compound, space group, functional, energy per atom referenced to the P63/mmc structure [meV atom⁻¹]
BN, F-43m, DFT (LDA), -66.18